Simulation summary

W (Im-3m), La substituting for W, 12.5% La
functional: MN15-L
density of states within about 0.4 eV of the Fermi energy: 0.563 states/eV per atom

Zr6Si2O15F (P1), middle pair
functional: HSE03
theoretical widest gap in the density of states around E_F: 4.307 eV
theoretical ε(lowest unoccupied) − ε(highest occupied): 0.632 eV
net magnetic moment of the simulation cell (spin only): 0.000 Bohr magnetons
largest local spin magnetic moment μ_spin: 0.463 Bohr magnetons

ZrMoO4 (Cmmm), (100)-oriented surface, 13.4 Å film
functional: DFT (LDA)
remark: doubtful: a missing or small moment may come from starting with too little spin, or none
density of states within about 0.2 eV of the Fermi energy: 0.811 states/eV per atom
largest local spin magnetic moment μ_spin: 0.000 Bohr magnetons

CaCuBi2 (P4/nmm), Sn substituting for Bi (8-fold site), 1 in 16
functional: r²SCAN+SOC
density of states within about 0.4 eV of the Fermi energy: 0.410 states/eV per atom

BaPtGa (P4/nmm), (100)-oriented surface, 6.9 Å film
functional: rev-vdW-DF2
remark: doubtful: it includes the strain energy of another functional's geometry
specific surface energy: 0.73 J/m^2

Fe2Al (I4/mmm), (100)-oriented surface, 5.7 Å film
functional: hybrid DFT (HSE06)
remark: doubtful: it includes the strain energy of another functional's geometry
specific surface energy: 1.93 J/m^2

Ti2Pd2In (P4/mbm), (100)-oriented surface, 7.4 Å film
functional: DFT (r2SCAN)
average nearest-neighbour interatomic distance: 2.637 Å
slab thickness between the outermost nuclei: 5.593 Å
closest atom–atom distance: 2.538 Å

Ga2PAs, (010) film, about 14 Å thick ({11-20} on the underlying hexagonal axes), with Sb for the outermost As
functional: DFT (LDA)
ionization energy: 4.96 eV

LiAgHgBr4 (I-4)
functional: DFT (r2SCAN)
elastic modulus C33: 15.33 GPa
elastic modulus C44: 6.04 GPa
excess enthalpy over a mechanical mixture of I-4 Li2HgBr4 and I-4 Ag2HgBr4: 0.873 meV per atom
ν (Hill average): 0.367
speed of sound (longitudinal, polycrystalline): 1.981 km/s
polycrystalline shear wave velocity: 0.907 km/s

Zr3RuFe2 (P4/mmm), (101)-oriented surface, 12.0 Å film
functional: DFT-PBEsol
specific surface energy: 2.67 J/m^2

Mg2Ni3Si (R-3m), neutral Ni-on-Si antisite defect, 24-atom cell
functional: PBEsol+DMFT
highest long-lived on-site d-electron moment in the paramagnetic (PM) phase: 0.183 Bohr magnetons
instantaneous d-shell moment (maximum over sites): 0.976 Bohr magnetons

ScIrGa (Pnma), (100) surface, 12.6 Å film
functional: HISS
remark: doubtful: it includes the strain energy of another functional's geometry
specific surface energy: 1.67 J/m^2

YPd5Al (P4/mmm), Ni at the Pd position (12-fold site), 1 in 20
functional: DFT-PBEsol
substitution energy E_sub: 1.07 eV

NbC2 (P63/mmc)
functional: DFT (r2SCAN)
volume per atom: 9.2 A^3/atom

Ru3CuAl8 (Immm), (010)-oriented surface, 12.5 Å film
functional: r²SCAN+SOC
WF: 3.38 eV

LaSbO4 (I41/a)
functional: DFT (r2SCAN)
enthalpy of formation: -2.59 eV per atom

stannite Cu2CdSiTe4, B at the Cu position, 1 in 8
functional: DFT (r2SCAN)
remark: doubtful: two programs disagree under PBEsol
unit-cell parameter c: 11.95 Å

Pb3Zn2S5 (C2/m), (010)-oriented surface, 8.2 Å film
functional: rev-vdW-DF2
remark: doubtful: it includes the strain energy of another functional's geometry
specific surface energy: 0.31 J/m^2

orthorhombic LaInO3 (Pnma), Re at the In position, 25% Re
functional: hybrid DFT (HSE06)
unit-cell edge length a: 5.987 Å
unit cell dimension b: 8.105 Å
unit-cell parameter c: 5.647 Å
average distance from the impurity site to the 6 nearest atoms: 2.102 Å
change in cell volume per atom: -2.120 %

SbTe (P-3m1), Mo at the Sb position (site 1 of 3), 1 in 18
functional: DFT (LDA)
net magnetic moment of the simulation cell (spin only): 2.999 Bohr magnetons
largest local spin magnetic moment μ_spin: 1.981 Bohr magnetons

HfZrO4 (I41/a)
functional: DFT-PBEsol
incompressibility: 198 GPa

Pb4S3Se (Cmmm), neutral S-on-Pb antisite defect (next to 4 S and 2 Se), 32-atom cell, from the pure elements
functional: DFT (r2SCAN)
formation energy E_f: 2.81 eV

Sn2Ge5 (Cm), B at the Ge position (site 3 of 10), 1 in 30
functional: hybrid DFT (HSE06)
density of states within about 0.4 eV of the Fermi energy: 0.085 states/eV per atom

Mg2Pt5Au (Pbam), neutral Pt vacancy (site 2 of 3), 32-atom cell
functional: r²SCAN-L
density of states within about 0.4 eV of the Fermi energy: 0.724 states/eV per atom